First-principles data

amorphous HfO₂ film surface with an areal OH density of 6.7/nm², reaction Si3H8 → SiH(SiH3)2* + H*, 1.19 nm² cell by ωB97M-V//r²SCAN+rVV10 (remark: r2SCAN+rVV10 missed its lab check on barriers; one patch of a glass that a learned potential made) -> ΔE‡ (from the adsorbed state) 1.22 eV, saddle-point energy relative to the isolated reactants 0.33 eV